First-principles data

LAK + Landauer transport predicts that zinc at the Σ17 (530) symmetric grain boundary with tilt axis [001] in body-centred cubic molybdenum (substituting for Mo, 3.46 solute atoms per nm²) (remark: the same calculation in r2SCAN missed its lab check on pure metals' clean boundaries; may not be converged) has an excess specific resistance relative to the clean boundary of -0.014 fΩ m², an AR of 0.922 fΩ m², a mean reflection coefficient for electrons of 51.6 % and an area-normalised Landauer conductance, G/A of 0.5596 ×10¹⁵ S/m². PBEsol + Landauer transport gives Mn at the Σ9 (221)[1-10] symmetric tilt grain boundary in fcc Cu (substituting for Cu, 1.3 solute atoms per nm²) (remark: the same calculation in r2SCAN missed its lab check on pure metals' clean boundaries; the functionals differ widely on the added resistance; what a magnetic solute adds depends strongly on the functional; may not be converged) an excess specific resistance relative to the clean boundary of 0.034 fΩ m², an AR of 0.280 fΩ m², a mean reflection coefficient for electrons of 24.2 % and an area-normalised Landauer conductance, G/A of 0.8641 ×10¹⁵ S/m². PBEsol + Landauer transport gives H at a (11-21)[1-100] STGB in hcp Ru (interstitial, 2.39 solute atoms per nm²) (remark: the same calculation in r2SCAN missed its lab check on pure metals' clean boundaries; the solute hardly binds there; the solute's site lies off the boundary plane) an excess specific resistance relative to the clean boundary of 0.025 fΩ m², an AR of 0.423 fΩ m², a mean reflection coefficient for electrons of 39.8 % and an area-normalised Landauer conductance, G/A of 0.9401 ×10¹⁵ S/m².